Computed values

Sc2GeO4 (Fd-3m, cubic), external pressure of 8 GPa; DFT-HSE06; calculated direct band gap 3.433 eV
FePt4Zn (P4/mmm, tetragonal), -4.5% equibiaxial strain in (001); DFT-PBEsol; energy difference ΔE with respect to the unstrained lattice 68.56 meV atom⁻¹; avg. in-plane stress (+ = tension) -18.83 GPa